tetragonal Li2TlAsS4 in I-42m, +1.5% biaxial strain in (100), no Poisson relaxation by PET-OMat-S (machine-learned potential) -> E_strained − E_unstrained 1.874 meV/atom, mean biaxial stress (tension positive) 0.817 GPa
WCo3Si5 in I-4m2, +0.8% biaxial strain in the (001) plane by PET-MAD-S 1.6 (machine-learned potential) -> E_strained − E_unstrained 1.439 meV/atom, mean biaxial stress (tension positive) 2.178 GPa
SrMnIn3 in Pm-3m, +2% uniaxial strain along [001], other dimensions held by MACE-MPA-0+D3(BJ) (machine-learned potential) -> E_strained − E_unstrained 3.751 meV/atom, stress along the uniaxial loading direction (positive for tension) 2.188 GPa
RhNiPt2Al4 in Imm2, -2.4% uniaxial strain along [010] by r²SCAN (remark: doubtful: the k-mesh, or the interpolation on it, may be too coarse) -> E_strained − E_unstrained 0.193 meV/atom, stress along the uniaxial loading direction (positive for tension) -0.299 GPa
monoclinic barium tin copper selenide BaSnCuSe3 in P21/m, biaxially strained by -1% in the (010) plane by MACE-MPA-0 (machine-learned potential) -> E_strained − E_unstrained 1.030 meV/atom, mean biaxial stress (tension positive) -0.590 GPa
tetragonal InN (indium nitride) in P42/mnm, biaxially strained by -1% in the (001) plane by r²SCAN -> E_strained − E_unstrained 1.943 meV/atom, mean biaxial stress (tension positive) -1.718 GPa
tetragonal Ni-Ag compound NiAg8 in I4/mmm, sheared by +4.5% between the [001] and [100] axes by EAM (force field) -> E_strained − E_unstrained 5.551 meV/atom, shear component of the stress tensor 2.379 GPa
rhombohedral lithium tantalum oxide Li7TaO6 in R3, sheared by +1.5% between the [11-20] and [1-100] axes by PET-MAD-S 1.6+D3(BJ) (machine-learned potential) -> E_strained − E_unstrained 0.367 meV/atom, shear component of the stress tensor 0.871 GPa
PbGe3Si14C2 in Pm, +2% biaxial strain in the (100) plane by N12 -> E_strained − E_unstrained 9.747 meV/atom, mean biaxial stress (tension positive) 4.154 GPa
Pb3CdSe4 in P4/mmm, -3% uniaxial strain along [110] by PET-MAD-S 1.6 (machine-learned potential) -> E_strained − E_unstrained 9.426 meV/atom, stress along the uniaxial loading direction (positive for tension) -3.785 GPa
monoclinic copper gold bismuth telluride CuAuBi2Te6 in Cm, +1.6% strain applied along the [001] axis by CHGNet 0.3.0 (machine-learned potential) (remark: doubtful: it relaxed to a cell whose proportions differ from the given one's by over 8%) -> E_strained − E_unstrained 0.238 meV/atom, stress along the uniaxial loading direction (positive for tension) 0.142 GPa
Ag2CdGeSe3Te in Cm, -1% uniaxial strain along [100] by r²SCAN -> E_strained − E_unstrained 0.403 meV/atom, stress along the uniaxial loading direction (positive for tension) -0.451 GPa
cubic iron indium nitride Fe7InN2 in Fm-3m, +1.5% biaxial strain in (001), no Poisson relaxation by PET-OMat-S (machine-learned potential) -> E_strained − E_unstrained 6.042 meV/atom, mean biaxial stress (tension positive) 5.334 GPa
IrNiCu3Al5 in Cm, +4.5% shear strain between [100] and [010] by PET-OMat-S (machine-learned potential) -> E_strained − E_unstrained 6.440 meV/atom, shear component of the stress tensor 3.238 GPa
orthorhombic HfTiGe2O8 in Imm2, biaxially strained by -0.75% in the (001) plane by BEEF-vdW -> E_strained − E_unstrained 1.431 meV/atom, mean biaxial stress (tension positive) -2.472 GPa
L10 NbIr, biaxially strained by -1.6% in the (100) plane by PET-MAD-S 1.6 (machine-learned potential) -> E_strained − E_unstrained 9.044 meV/atom, mean biaxial stress (tension positive) -5.716 GPa
MgAl2GeO6 in P-3m1, -2.4% biaxial strain in the (0001) plane, other dimensions held by PET-OMAD-S+D3(BJ) (machine-learned potential) -> E_strained − E_unstrained 17.29 meV/atom, mean biaxial stress (tension positive) -11.65 GPa
rhombohedral Co-Pd compound CoPd5 in R32, biaxially strained by -1% in the (0001) plane by MEAM (force field) -> E_strained − E_unstrained 3.795 meV/atom, mean biaxial stress (tension positive) -4.506 GPa
tetragonal Co-Pt compound Co8Pt in I4/mmm, +1% strain applied along the [110] axis by MACE-MPA-0 (machine-learned potential) -> E_strained − E_unstrained 0.733 meV/atom, stress along the uniaxial loading direction (positive for tension) 2.054 GPa
monoclinic Ni-Pt-Au-Ag compound NiPtAu2Ag4 in Pm, biaxially strained by +1.5% in the (001) plane by EAM (force field) -> E_strained − E_unstrained 4.552 meV/atom, mean biaxial stress (tension positive) 2.920 GPa
monoclinic Pb3GeO8 in P2, biaxially strained by -3% in the (001) plane by GGA-PBEsol -> E_strained − E_unstrained 16.96 meV/atom, mean biaxial stress (tension positive) -7.222 GPa
Y2ScAlO6 in R-3, +1.6% uniaxial strain along [0001] by LDA -> E_strained − E_unstrained 2.123 meV/atom, stress along the uniaxial loading direction (positive for tension) 3.864 GPa
hexagonal sodium calcium lutetium hydride NaCaLuH6 in P-6, biaxially strained by +0.8% in the (11-20) plane by r²SCAN -> E_strained − E_unstrained 0.360 meV/atom, mean biaxial stress (tension positive) 0.974 GPa
indium vanadate-III, biaxially strained by +2% in the (001) plane by r²SCAN -> E_strained − E_unstrained 6.168 meV/atom, mean biaxial stress (tension positive) 3.632 GPa
H-type La2Si2O7 in P-1, +0.75% uniaxial strain along [010] by r²SCAN -> E_strained − E_unstrained 0.346 meV/atom, stress along the uniaxial loading direction (positive for tension) 1.105 GPa
rhombohedral Cd5S4Se in R3m, biaxially strained by +0.5% in the (0001) plane by PET-OMAD-S (machine-learned potential) -> E_strained − E_unstrained 0.351 meV/atom, mean biaxial stress (tension positive) 0.456 GPa
trigonal cadmium mercury zinc selenide CdHg3Zn4Se8 in P3m1, biaxially strained by -0.8% in the (10-10) plane by Hartree-Fock -> E_strained − E_unstrained 1.061 meV/atom, mean biaxial stress (tension positive) -0.756 GPa
monoclinic Zn-Ga-Al compound Zn2GaAl in C2/m, biaxially strained by +1.2% in the (001) plane by GGA-PBEsol (remark: doubtful) -> E_strained − E_unstrained 2.114 meV/atom
rhombohedral Cu-Ag-In compound Cu3Ag3In2 in R-3m, biaxially strained by +3% in the (10-10) plane by r²SCAN (remark: doubtful) -> E_strained − E_unstrained 6.044 meV/atom
monoclinic vanadium selenide V2Se3 in C2/m, -1.6% strain applied along the [010] axis by r2SCAN+D3(BJ) -> E_strained − E_unstrained 2.873 meV/atom, stress along the uniaxial loading direction (positive for tension) -2.959 GPa
tetragonal Ru-Cu-Al compound Ru4CuAl5 in P4/mmm, +3% strain applied along the [100] axis by PET-OMAD-S (machine-learned potential) -> E_strained − E_unstrained 6.410 meV/atom, stress along the uniaxial loading direction (positive for tension) 5.245 GPa
B2 PdAl, biaxially strained by +1.6% in the (001) plane by optB88-vdW (remark: doubtful: the k-mesh, or the interpolation on it, may be too coarse) -> E_strained − E_unstrained 1.514 meV/atom, mean biaxial stress (tension positive) 1.540 GPa